Simulation summary

At the B3LYP-D4/C-PCM with no outer waters level, the uncharged aqueous species [Sn(C3H2O4)(H2O)2] (distorted seesaw, singlet, ligand bound by 2 carboxyl O; ligand, in any protonation state: malonate) shows a shortest bond length from Sn to the ligand's carboxyl O of 2.159 Å, a longest bond length from Sn to the ligand's carboxyl O of 2.201 Å, a shortest bond length from Sn to water of 2.359 Å and a longest bond length from Sn to water of 2.719 Å.